gas-phase dissociative electron attachment e⁻ + AlCl2(NEtMe) → AlCl2⁻ + NEtMe by PBE0-D3(BJ)//ωB97X-D3(BJ) (remark: not checked against measurements) => thermochemical threshold energy at 0 K 1.52 eV
gas-phase dissociative electron attachment e⁻ + SnMe3(NSi2H6) → SnMe3⁻ + NSi2H6 by B2GP-PLYP-D3(BJ)//ωB97X-D3(BJ) (remark: not checked against measurements) => thermochemical threshold energy at 0 K 2.33 eV
gas-phase dissociative electron attachment e⁻ + RhCp2 → RhCp⁻ + Cp by B2GP-PLYP-D3(BJ)//ωB97X-D3(BJ) (remark: not checked against measurements) => thermochemical threshold energy at 0 K 3.51 eV
the gas-phase dissociative ionization e⁻ + Si(CF3)2 → Si(CF3)⁺ (rearranged) + CF3 + 2 e⁻ by PBE0-D3(BJ)//ωB97X-D3(BJ) (remark: not checked against measurements) => thermochemical threshold energy at 0 K 9.56 eV
gas-phase dissociative electron attachment e⁻ + Si(NH2)(OMe) → Si(OMe) + NH2⁻ by B2GP-PLYP-D3(BJ)//ωB97X-D3(BJ) (remark: not checked against measurements) => thermochemical threshold energy at 0 K 3.75 eV
the gas-phase dissociative electron attachment e⁻ + ZnClI → ZnI⁻ + Cl by r2SCAN-D4//ωB97X-D3(BJ) (remark: not checked against measurements) => thermochemical threshold energy at 0 K 2.08 eV
H⁺ fragment ion production via e⁻ + ZrH₃(SH) → ZrH₂(SH) + H⁺ + 2e⁻ in the gas phase by CCSD(T)//ωB97X-D3(BJ) (remark: not checked against measurements) => thermochemical threshold energy at 0 K 16.66 eV
gas-phase dissociative electron attachment e⁻ + FeCpCl(CO) → FeCl(CO) + Cp⁻ by r2SCAN-D4//ωB97X-D3(BJ) (remark: not checked against measurements; a ground state's spin is unsure) => thermochemical threshold energy at 0 K 0.96 eV
gas-phase ion-pair formation e⁻ + Pd(allyl)(OH) → Pd(allyl)⁺ + OH⁻ + e⁻ by B2GP-PLYP-D3(BJ)//ωB97X-D3(BJ) (remark: not checked against measurements) => thermochemical threshold energy at 0 K 8.00 eV
gas-phase DI process e⁻ + Mo(CO)₂(PH₃) → 2e⁻ + Mo(CO)₂⁺ + PH₃ by CCSD(T)//ωB97X-D3(BJ) (remark: not checked against measurements; some of this molecule's thresholds have a large triples correction) => thermochemical threshold energy at 0 K 8.79 eV
gas-phase dissociative electron attachment e⁻ + SiMeBr → SiMe + Br⁻ by r2SCAN-D4//ωB97X-D3(BJ) (remark: not checked against measurements) => thermochemical threshold energy at 0 K 0.54 eV
the gas-phase ion-pair formation e⁻ + ZrF4(py) → ZrF3(py)⁺ + F⁻ + e⁻, py: pyridine by B2GP-PLYP-D3(BJ)//ωB97X-D3(BJ) (remark: not checked against measurements) => thermochemical threshold energy at 0 K 8.76 eV
dissociative electron attachment to gas-phase Co(CO)₂(NO)(N₂) forming NO⁻ and Co(CO)₂(N₂) by r2SCAN-D4//ωB97X-D3(BJ) (remark: not checked against measurements) => thermochemical threshold energy at 0 K 2.10 eV
ion-pair production in the gas phase (e + SiH₃(SH) → SiH₂(SH)⁺ + H⁻ + e) by r2SCAN-D4//ωB97X-D3(BJ) (remark: not checked against measurements) => thermochemical threshold energy at 0 K 10.39 eV
gas-phase ion-pair formation e⁻ + SiMe3(NiPr2) → SiMe2(NiPr2)⁺ + CH3⁻ + e⁻ by B2GP-PLYP-D3(BJ)//ωB97X-D3(BJ) (remark: not checked against measurements) => thermochemical threshold energy at 0 K 8.94 eV
the gas-phase dissociative ionization e⁻ + C2F → C2 + F⁺ + 2 e⁻, parent molecule: fluoroethynyl radical by ωB97M-V//ωB97X-D3(BJ) (remark: not checked against measurements; unsure, as CCSD(T) disagrees) => thermochemical threshold energy at 0 K 22.47 eV
EI fragmentation of gaseous Ir(OH) to Ir⁺ (Ir(OH) + e⁻ → Ir⁺ + OH + 2e⁻) by PBE0-D3(BJ)//ωB97X-D3(BJ) (remark: not checked against measurements; a ground state's spin is unsure) => thermochemical threshold energy at 0 K 12.08 eV
the gas-phase dissociative ionization e⁻ + CCl3O → CCl3 + O⁺ + 2 e⁻, parent molecule: trichloromethoxy radical by B2GP-PLYP-D3(BJ)//ωB97X-D3(BJ) (remark: not checked against measurements) => thermochemical threshold energy at 0 K 17.12 eV
SnHCl⁻ formation by electron attachment to gas-phase SnHCl₂ with loss of a neutral chlorine atom by CCSD(T)//ωB97X-D3(BJ) (remark: not checked against measurements) => thermochemical threshold energy at 0 K 0.97 eV
gas-phase ion-pair formation e⁻ + Ge(vinyl)3 → Ge(vinyl)2⁺ + C2H3⁻ + e⁻ by PBE0-D3(BJ)//ωB97X-D3(BJ) (remark: not checked against measurements) => thermochemical threshold energy at 0 K 9.55 eV
ion-pair production in the gas phase (e + TiH₂F₂ → TiHF₂⁺ + H⁻ + e) by PBE0-D3(BJ)//ωB97X-D3(BJ) (remark: not checked against measurements) => thermochemical threshold energy at 0 K 10.68 eV
gas-phase ion-pair formation e⁻ + Mo(MeCp)(CO)2(NO) → Mo(CO)2(NO)⁺ + MeCp⁻ + e⁻ by PBE0-D3(BJ)//ωB97X-D3(BJ) (remark: not checked against measurements) => thermochemical threshold energy at 0 K 10.15 eV
the gas-phase dissociative ionization e⁻ + GeH2(iBu) → GeH2⁺ (as loosely held pieces) + iBu + 2 e⁻ by PBE0-D3(BJ)//ωB97X-D3(BJ) (remark: not checked against measurements) => thermochemical threshold energy at 0 K 10.91 eV
the gas-phase dissociative electron attachment e⁻ + TeMe(SH) → Te(SH) + CH3⁻ by ωB97M-V//ωB97X-D3(BJ) (remark: not checked against measurements) => thermochemical threshold energy at 0 K 2.12 eV
ion-pair production in the gas phase (e + AlCl₃(C₂H₄) → AlCl₂(C₂H₄)⁺ + Cl⁻ + e) by ωB97M-V//ωB97X-D3(BJ) (remark: not checked against measurements) => thermochemical threshold energy at 0 K 7.99 eV
gas-phase dissociative electron attachment e⁻ + Zr(NMe2)2(OH)2 → Zr(NMe2)(OH)2⁻ + NMe2 by ωB97M-V//ωB97X-D3(BJ) (remark: not checked against measurements) => thermochemical threshold energy at 0 K 3.49 eV
gas-phase dissociative ionization e⁻ + W(CO)4(NCMe) → W(CO)3(NCMe)⁺ + CO + 2 e⁻, NCMe: acetonitrile by B2GP-PLYP-D3(BJ)//ωB97X-D3(BJ) (remark: not checked against measurements) => thermochemical threshold energy at 0 K 9.03 eV
Cl⁺ fragment ion production via e⁻ + ScCl₃(PH₃) → ScCl₂(PH₃) + Cl⁺ + 2e⁻ in the gas phase by B2GP-PLYP-D3(BJ)//ωB97X-D3(BJ) (remark: not checked against measurements) => thermochemical threshold energy at 0 K 18.29 eV
the gas-phase dissociative ionization e⁻ + (CF3)2CHOH → CF3CHCF3⁺ (rearranged) + OH + 2 e⁻, parent molecule: hexafluoroisopropanol by CCSD(T)//ωB97X-D3(BJ) => thermochemical threshold energy at 0 K 13.48 eV
the gas-phase dissociative electron attachment e⁻ + V(CF3)Cl3 → VCl3 + CF3⁻ by r2SCAN-D4//ωB97X-D3(BJ) (remark: not checked against measurements) => thermochemical threshold energy at 0 K 0.31 eV
gas-phase ion-pair formation e⁻ + Ti(MeCp)F3 → TiF3⁻ + MeCp⁺ + e⁻ by PBE0-D3(BJ)//ωB97X-D3(BJ) (remark: not checked against measurements; a ground state's spin is unsure) => thermochemical threshold energy at 0 K 10.07 eV
gas-phase dissociative ionization e⁻ + InH2(OEt) → InH2⁺ + OEt + 2 e⁻ by r2SCAN-D4//ωB97X-D3(BJ) (remark: not checked against measurements; a structure keeps a stray imaginary mode) => thermochemical threshold energy at 0 K 9.90 eV